Simulation summary

Crystal; Symmetry; Case; Method; Remark; Result
UScC2; R-3m, #166; wavelength: 633, thickness: 10; PBEsol, for the best-conducting or the mean polarisation; above a zero of ε1 at 1.01 eV that is too damped to count; energy of the first plasmon for the polarisation of highest conductivity or averaged over polarisations 17.53 eV
RhSbTe; Pca21, #29; -; r2SCAN meta-GGA; -; "ε_inf 22.77; wavenumber of the lowest optical phonon at the Γ point 92 cm⁻¹; wavenumber of the highest vibrational mode at the Brillouin zone center with TO–LO splitting 238 cm⁻¹"
Cs2S; Pnma; -; the Bethe-Salpeter equation (on r²SCAN's bands); -; BSE binding energy of the lowest singlet exciton 0.372 eV
Ca4Si3O9(OH)2; Ama2, #40; -; r2SCAN meta-GGA; -; "max. k_t² 1.3 %; maximum longitudinal piezoelectric strain coefficient 3.0 pC/N; maximum longitudinal piezoelectric stress coefficient 0.38 C m⁻²; maximum e31,f 0.26 C m⁻²; maximum longitudinal piezoelectric voltage coefficient 42.3 mV m/N; (e31,f²/ε)_max 0.9 GPa"